Computed values

vdW-DF-cx predicts that K2AuBr5 (C2/m, monoclinic) (remark: doubtful) has a direction-averaged hole mass mh (harmonic mean) of 0.393 m_0.
r²SCAN+D3(BJ) predicts that the (010) face of Ti5In (Amm2, orthorhombic) (7.3-Å-thick slab) has a calculated band gap Eg of 0.00 eV.